Ti57Ta26Zr17 metallic glass by r2SCAN (remark: a learned potential made the glass) -> mass density (ρ) 8.016 g cm⁻³, ⟨CN⟩ 12.247, bond length (mean) 2.969 Å, formation energy relative to the pure elements 0.155 eV per atom
amorphous 86.4SiO2–9.7Ta2O5–4Y2O3 (mol%) by a learned potential -> mass density (ρ) 3.205 g cm⁻³, number density (ρN) 64.581 atoms/nm³, mean coordination number (CN) of cations 4.332
Fe84B16 metallic glass by r2SCAN (remark: a learned potential made the glass) -> mass density (ρ) 7.413 g cm⁻³, ⟨CN⟩ 12.31, bond length (mean) 2.498 Å, formation energy relative to the pure elements 0.052 eV per atom
a-Ge30Sb15Se37Te18 by r2SCAN+rVV10 (remark: a learned potential made the glass) -> mass density (ρ) 5.09 g cm⁻³
a-Si0.66Al0.34O1.644N0.124 by a learned potential -> mass density (ρ) 2.445 g cm⁻³, number density (ρN) 73.114 atoms/nm³, mean coordination number (CN) of cations 4.074
amorphous Sn32Zn29Ga25In14 oxide by r2SCAN+rVV10 (remark: a learned potential made the glass) -> mass density (ρ) 6.012 g cm⁻³, elastic modulus 101.241 GPa, cation coordination number (mean) 4.946, bond length (mean) 2.016 Å, formation energy relative to the pure elements -1.765 eV per atom
amorphous Sn77Zn23 oxide by r2SCAN+rVV10 (remark: a learned potential made the glass) -> mass density (ρ) 6.410 g cm⁻³, elastic modulus 121.304 GPa, cation coordination number (mean) 5.564, bond length (mean) 2.058 Å, formation energy relative to the pure elements -1.708 eV per atom
amorphous Al70Ta21La9 oxide by r2SCAN+rVV10 (remark: a learned potential made the glass) -> mass density (ρ) 4.998 g cm⁻³, elastic modulus 141.122 GPa, cation coordination number (mean) 5.168, bond length (mean) 1.950 Å, formation energy relative to the pure elements -3.245 eV per atom
amorphous 70SiO2–20GeO2–10SrO (mol%) by r2SCAN+rVV10 (remark: a learned potential made the glass) -> mass density (ρ) 2.862 g cm⁻³, elastic modulus 65.379 GPa, cation coordination number (mean) 4.341, bond length (mean) 1.813 Å, formation energy relative to the pure elements -2.748 eV per atom
amorphous Si72Al23Ge5 oxide by r2SCAN+rVV10 (remark: a learned potential made the glass) -> mass density (ρ) 2.382 g cm⁻³, elastic modulus 67.533 GPa, cation coordination number (mean) 4.033, bond length (mean) 1.659 Å, formation energy relative to the pure elements -2.914 eV per atom
amorphous Co38Fe37B25 by r2SCAN (remark: a learned potential made the glass) -> mass density (ρ) 7.720 g cm⁻³, ⟨CN⟩ 12.175, bond length (mean) 2.411 Å, formation energy relative to the pure elements -0.022 eV per atom
amorphous Sn64Ga20Si16 oxide by r2SCAN+rVV10 (remark: a learned potential made the glass) -> mass density (ρ) 5.609 g cm⁻³, elastic modulus 114.213 GPa, cation coordination number (mean) 5.324, bond length (mean) 1.986 Å, formation energy relative to the pure elements -1.945 eV per atom
a-Si0.52Al0.37B0.11O0.67N0.726 by r2SCAN+rVV10 (remark: a learned potential made the glass) -> mass density (ρ) 2.866 g cm⁻³, elastic modulus 174.647 GPa, cation coordination number (mean) 3.955, bond length (mean) 1.733 Å, formation energy relative to the pure elements -1.973 eV per atom
a-Ge18Sb6Se76 by r2SCAN+rVV10 (remark: a learned potential made the glass) -> mass density (ρ) 4.34 g cm⁻³
amorphous 81HfO2–19TiO2 (mol%) by r2SCAN+rVV10 (remark: a learned potential made the glass) -> mass density (ρ) 8.480 g cm⁻³, elastic modulus 141.054 GPa, cation coordination number (mean) 6.225, bond length (mean) 2.072 Å, formation energy relative to the pure elements -3.646 eV per atom
amorphous 74.2SiO2–25.8Ta2O5 (mol%) by a learned potential -> mass density (ρ) 4.108 g cm⁻³, number density (ρN) 62.924 atoms/nm³, mean coordination number (CN) of cations 4.489